Formula; Space group; System; Functional; Result
orthorhombic Hf3NiO (010) surface; Cmcm, orthorhombic; treated as non-magnetic; DFT (r2SCAN); specific surface energy 1.6 J/m²
hexagonal Ba2FeScO6; P63mc, hexagonal; -; r²SCAN+U; "maximum magnetic moment on an individual atom 2.76 Bohr magnetons; volume magnetization μ0M 0.00 T; energy gain of the FM state over the most stable alternative spin configuration -4 meV per magnetic atom"